Computed values

formula, symmetry, theory, mass density [g/cc], energy relative to competing phases [meV/atom], cohesive energy (E_coh) [eV per atom], total density of states (TDOS) at E_F [per eV per atom]
Hf3Ti2N4Cl2, P-3m1, PBE, 8.03, 30, 6.53, 0.44